Calculated properties

When the neutral Cr vacancy in TaWCr4 intermetallic (F-43m) (supercell size: 24 atoms) is calculated with HISS, the DOS within ~0.4 eV of E_F is 0.556 states/eV per atom.
When substitutional Sc on the Au site in A15 Nb3Au (sublattice concentration 1/8) is calculated with DFT-HSE06, the DOS within ~0.4 eV of E_F is 0.903 states/eV per atom.
We ran DFT-r2SCAN on substitutional Zn on the Pt site in La2PtPd5 intermetallic (Pbam) (sublattice concentration 1/4) (remark: doubtful: it includes the strain energy of another functional's geometry) and found that its substitution energy E_sub is 0.55 eV.
We ran DFT (LDA) on substitutional Ca on the Ti site in zirconium titanium selenide ZrTiSe4 (P2/m) (sublattice concentration 1/4) and found that its DOS within ~0.4 eV of E_F is 0.321 states/eV per atom.
We ran DFT-r2SCAN on a (001) slab of strontium ruthenium lead oxide SrRuPb2O6 (P21/c) (4.1 Å thick layer) and found that its calculated smallest direct gap is 0.661 eV.
When a (100) slab of beryllium zinc oxide Be3ZnO4 (I-42m) (4.0 Å thick layer) is calculated with DFT-r2SCAN, the E_surf is 3.10 J/m2.
We ran DFT-r2SCAN on a (110) slab of FeCoPdNi intermetallic (P4mm) (5.4 Å thick layer) and found that its net magnetization is 1.54 μB/atom.
We ran r2SCAN+SOC on the yttrium niobium silicide YNbSi (P4/nmm) and found that its formation energy per atom is -0.70 eV atom⁻¹.
We ran DFT-PBEsol on Ru2CoNi intermetallic (R-3m) and found that its net magnetization is 0.26 μB/atom.
When a sheet of ZrSn2Se6 (R-3) (3 layers) is calculated with DFT-r2SCAN, the E_vac − E_CBM is 5.78 eV.
When a (100) slab of Ti4Mo3 intermetallic (C2/m) (9.5 Å thick layer) is calculated with HSEsol, the work function is 3.75 eV.
When the neutral Pt vacancy (site 2 of 3) in Yb3Pt4 intermetallic (R-3) (supercell size: 28 atoms) is calculated with DFT-r2SCAN (remark: doubtful: the average over energy may be far from the value at the Fermi level itself, and can even change the other way), the DOS within ~0.4 eV of E_F is 6.810 states/eV per atom.
When substitutional Au on the Ni site (next to 4 Fe, 4 Ni and 4 Pt) in MnFe2Pt2Ni5 intermetallic (P4/mmm) (20% Au doping) is calculated with TM, the DOS within ~0.4 eV of E_F is 1.046 states/eV per atom, the degree of spin polarisation around E_F is -34.91 %, the total spin magnetic moment of the cell is 12.29 μ_B and the maximum spin magnetic moment on a single atom is 3.465 μ_B.
When the magnesium vanadium bromide Mg2VBr6 (C2/m) is calculated with r2SCAN+D3(BJ), the cell length a is 16.63 angstrom, the lattice parameter b is 3.812 angstrom, the lattice constant c is 7.637 angstrom, the density ρ is 4.088 g/cm3, the average nearest-neighbor distance ⟨d_NN⟩ is 2.649 angstrom and the conventional unit cell angle β is 103.6 degrees.
We ran HISS on a (010) film of hafnium gold nitride HfAuN (thickness t ≈ 10 Å (ordered-cell indices), Hg substitution at the outermost Au sites) and found that its DOS within ~0.2 eV of E_F is 0.147 states/eV per atom.
When a neutral Pd-on-Pt antisite (next to 8 Fe and 4 Pt) in Fe5Pt4Pd intermetallic (C2/m) (30 atoms per supercell, pure elements as reference) is calculated with DFT-r2SCAN (remark: doubtful: it includes the strain energy of another functional's geometry), the E_f is 0.36 eV.
We ran PET-MAD-S 1.6 (machine-learned potential) on the cadmium zinc telluride Cd3Zn2Te5 (Cm) and found that its bulk elastic modulus is 41 GPa.
When a neutral Mo interstitial in MoPt2Si3 (Pmc21) (24-atom cell, from the pure elements) is calculated with SevenNet-0 (machine-learned potential), the E_f is 1.81 eV.
We ran DFT-r2SCAN on Li substituting for Pt in L12 PtNi3 (Pm-3m) (1 in 8) and found that its DOS within ~0.4 eV of E_F is 1.009 states/eV per atom, its degree of spin polarisation around E_F is -66.64 %, its total spin magnetic moment of the cell is 20.89 μ_B and its maximum spin magnetic moment on a single atom is 0.804 μ_B.
When a (010) slab of uranium cobalt germanide UCoGe (Pnma) (8.7 Å thick layer) is calculated with rVV10, the net magnetization is 0.40 μB/atom.
We ran DFT-HSE06 on Y6Sb2As3Te (P-1) and found that its DOS within ~0.4 eV of E_F is 0.172 states/eV per atom.
When a sheet of zirconium tantalum selenide Zr2TaSe6 is calculated with DFT-HSE06, the DOS within ~0.4 eV of E_F is 0.328 states/eV per atom.
When RbNa2AsO4 (I222) is calculated with DFT-r2SCAN, the volume is 15.6 A^3/atom.
We ran DFT-PBEsol on SmRhO3 (Pnma) and found that its formation energy per atom is -2.03 eV atom⁻¹.
In the lab, Mo0.8W0.2S2 (alloy, P63/mmc) shows an optical gap of 1.82 eV (monolayer, PL emission energy, photoluminescence). When a sheet of tungsten molybdenum sulfide WMo4S10 (Cm) (1-layer) is calculated with HSE06+D3(BJ), the calculated smallest direct gap is 2.170 eV.
When a (100) film of BaPtGa3 intermetallic (t ≈ 11 Å, outermost Ga atoms replaced with Ge) is calculated with HSE12s, the calculated E_g is 0.00 eV.
When the Cs2PdTeO6 (11-20) surface (P-3m1) (12.8 Å thick layer) is calculated with vdW-DF2, the E_vac − E_VBM is 6.16 eV.
When the Cd2HgS2Te (010) surface (Imm2) (12.9 Å thick layer) is calculated with optB86b-vdW (remark: doubtful: it includes the strain energy of another functional's geometry), the E_surf is 0.51 J/m2.
When a sheet of palladium tin telluride Pd5SnTe2 (I4/mmm) (1-layer) is calculated with HISS, the calculated E_g is 0.00 eV.
We ran DFT-HSE06 on substitutional Ag on the Zn site (site 4 of 4) in magnesium cadmium zinc telluride MgCdZn4Te6 (P3m1) (sublattice concentration 1/12) and found that its calculated largest energy gap near the Fermi level is 1.752 eV and its calculated E_gap (HOMO-LUMO) is 0.000 eV.
When substitutional Te on the Ni site in lanthanum nickel oxide LaNiO3 (R-3c) (12.5% Te doping) is calculated with DFT-r2SCAN, the DOS within ~0.4 eV of E_F is 0.095 states/eV per atom, the degree of spin polarisation around E_F is 97.90 %, the total spin magnetic moment of the cell is 10 μ_B and the maximum spin magnetic moment on a single atom is 1.353 μ_B.
We ran HISS on a (100) slab of Ti5In2Sn intermetallic (I4/mmm) (8.3 Å thick layer) and found that its DOS within ~0.2 eV of E_F is 0.600 states/eV per atom.